Calculated properties

Calculations on a (010)-oriented surface of orthorhombic IrCaSr₂ in Pnma, no. 62 (9.7 Å film) with optB88-vdW (remark: doubtful: it includes the strain energy of another functional's geometry) yield a surface formation energy of 0.47 J m-2.

With optPBE-vdW, we obtain for S substituting for Se (4-fold site) in Co4GaSe8 in I-4m2 (1 in 16) (remark: doubtful: it includes the strain energy of another functional's geometry) a substitution energy of -0.39 eV.

Calculations on monoclinic Ga₃AlMg₂Te₈ in C2, no. 5 with r2SCAN meta-GGA yield a formation energy of -0.62 eV atom⁻¹.

Calculations on a (110)-oriented surface of cubic Al₂Pd in Fm3̄m, no. 225 (18.7 Å film) with r2SCAN meta-GGA yield a WF of 4.48 eV.

With rev-vdW-DF2, we obtain for tetragonal In₂CdZnLa₂Mg₂ in P4̄m2, no. 115 (remark: doubtful: it includes the strain energy of another functional's geometry) a mixing energy relative to MgLaZnIn and MgLaCdIn in the F4̄3m structure of -1.446 meV atom⁻¹.

With HSE06 hybrid DFT, we obtain for the point defect Se_O (site 3 of 3) in monoclinic sodium tellurite (Na₂TeO₃) in P2₁/c, no. 14 (1 in 24) a lattice constant a of 5.034 Å, a b-axis length of 10.46 Å, a lattice constant c of 7.026 Å, an average distance from the dopant atom to the nearest neighboring atom of 2.465 Å and a volumetric strain based on volume per atom of 5.166 %.

With HSE06 hybrid DFT, we obtain for Rb3KThSe4 in P1 a mixing energy relative to K₄ThSe₄ and Rb₄ThSe₄ in the C2/m structure of 1.821 meV atom⁻¹.

Calculations on cubic Pb₆YSr in Fm3̄m, no. 225 with optB88-vdW yield a volume of 30.8 Å³ per atom.

Calculations on the point defect S_Mo× in rhombohedral MoWS₃Te in R3m, no. 160 (24-atom cell, from the pure elements) with r2SCAN+rVV10 yield an energy of formation of 4.50 eV.

With HSE06 hybrid DFT, we obtain for the point defect V_Cu× (site 4 of 5) in orthorhombic InCu₁₀La in Pmmm, no. 47 (24-atom cell, from the pure elements) (remark: doubtful: it includes the strain energy of another functional's geometry) an energy of formation of 0.45 eV.

With GGA-PBEsol, we obtain for the point defect V_Ge× (3-fold site) in monoclinic Pt₄Y₃Ge₄ in C2/m, no. 12 (33-atom cell, from the pure elements) an energy of formation of 2.40 eV.

Calculations on a (010)-oriented surface of orthorhombic Sc₄CP₂ in Pbam, no. 55 (10.3 Å film) with r2SCAN+D3(BJ) yield a surface formation energy of 1.96 J m-2.

With mBEEF, we obtain for the (110) surface of Zn2PAt in I-42d (4.2 Å film) a calculated energy gap of 2.63 eV.

With GGA-PBEsol, we obtain for a (112̄0)-oriented surface of trigonal AgCo in P3m1, no. 156 (4.0 Å film) a WF of 4.43 eV.

With HSE06 hybrid DFT, we obtain for a (100)-oriented surface of tetragonal TiHf₄C₅ in I4/m, no. 87 (10.8 Å film) a calculated energy gap of 0.00 eV.

Calculations on tetragonal Al₂Co₃Mn in P4/mmm, no. 123 with GGA-PBEsol yield a volume of 11.2 Å³ per atom.

With r2SCAN meta-GGA, we obtain for ZrPd9Au2 in P4/mmm a lattice constant a of 3.973 Å and a lattice constant c of 11.95 Å.

With PET-OMAD-S (machine-learned potential), we obtain for a neutral Zr vacancy in ZrNbTe4 in C2/m (36-atom cell, from the pure elements) (remark: doubtful: it includes the strain energy of another functional's geometry) an energy of formation of 4.05 eV.

With mTASK, we obtain for tetragonal K₂Rb₂OBr₂ in I4/mmm, no. 139 a calculated largest gap near EF of 4.569 eV and a calculated HOMO-LUMO gap of 4.569 eV.

Calculations on the point defect Si_N (site 2 of 3) in monoclinic calcium nitride (Ca₃N₂) in C2/m, no. 12 (1 in 12) with r2SCAN+D3(BJ)-ATM yield a net μ_spin per cell of 1 Bohr magnetons and a maximum local spin moment of 0.377 Bohr magnetons.

Calculations on a neutral Au-on-Te antisite in Au2AgAlTe4 in I-42m (32-atom supercell, referenced to the pure elements) with r2SCAN meta-GGA yield an energy of formation of 1.28 eV.

With GGA-PBEsol, we obtain for the point defect V_Te× in a sheet of LaTe₂S (32-atom cell) a D(E) averaged from about 0.4 eV below to about 0.4 eV above EF of 0.165 states/eV per atom.

Calculations on cubic Pd₄FeZr in F4̄3m, no. 216 with GGA-PBEsol yield a formation energy of -0.19 eV atom⁻¹.

Calculations on a (101̄0)-oriented surface of rhombohedral HgMnRb₂Cl₆ in R3̄, no. 148 (8.4 Å film) with HSE06 hybrid DFT (remark: not the ground state) yield a surface formation energy of 0.05 J m-2.

With DFT-LDA, we obtain for a (110)-oriented surface of tetragonal Au₂Zr in I4/mmm, no. 139 (7.5 Å film) a WF of 4.49 eV.

Calculations on Ni substituting for Ge in Mn2Ge in P63/mmc (1 in 12) with PET-OMat-S (machine-learned potential) yield a substitution energy of 0.63 eV.

With r2SCAN meta-GGA, we obtain for a (101̄0)-oriented surface of hexagonal InAu₂Sr in P6₃/mmc, no. 194 (12.4 Å film) a surface formation energy of 0.87 J m-2.

Calculations on a (101̄0)-oriented surface of hexagonal SnAuSc in P6₃mc, no. 186 (3.9 Å film) with r2SCAN meta-GGA yield a surface formation energy of 1.36 J m-2.

With MACE-MPA-0 (machine-learned potential), we obtain for the point defect V_Sn× (10-fold site) in trigonal Sn₅NiY₃ in P31m, no. 157 (27-atom cell, from the pure elements) an energy of formation of 0.72 eV.

With PET-OMAD-S (machine-learned potential), we obtain for tetragonal CuWTi₂ in P4/mmm, no. 123 a bulk modulus B0 of 149 GPa.

With MS-PBEl, we obtain for RhPdAu7 in Imm2 (remark: doubtful: it includes the strain energy of another functional's geometry) a mixing energy relative to RhPd₈ and RhAu₈ in the I4/mmm structure of -24.39 meV atom⁻¹.

With PBEsol+SOC, we obtain for cubic GaAu₂Zr in Fm3̄m, no. 225 (remark: without LO-TO splitting) an ω_max(Γ) of 144 cm⁻¹.